DFT results

PBEsol+U+V (U and V by linear response) gives CuNi₄O₅ [No. 12] (element: Ni) a PBEsol+U+V max. site moment of 1.66 μB.

PBEsol+U+V (U and V by linear response) predicts that Ca2FeF6 [P-3m1] has a PBEsol+U+V max. site moment of 3.53 μB.

PBEsol+U+V (U and V by linear response) gives NiFe₂TiO₆ [No. 146] (element: Fe) a PBEsol+U+V max. site moment of 3.89 μB.

PBEsol+U+V (U and V by linear response) predicts that NiTcO₃ [No. 163] (element: Tc) has a PBEsol+U+V max. site moment of 1.70 μB.

PBEsol+U+V (U and V by linear response) predicts that FeS₂O₆F₂ [No. 5] has a PBEsol+U+V max. site moment of 3.50 μB.

PBEsol+U+V (U and V by linear response) predicts that He₂FeZrF₆ [No. 139] has a PBEsol+U+V max. site moment of 3.45 μB.

PBEsol+U+V (U and V by linear response) gives NiF₃ [No. 15] (element: Ni) a PBEsol+U+V max. site moment of 1.09 μB.

PBEsol+U+V (U and V by linear response) gives FrFe₂F₇ [No. 123] (element: Fe) a PBEsol+U+V max. site moment of 3.92 μB.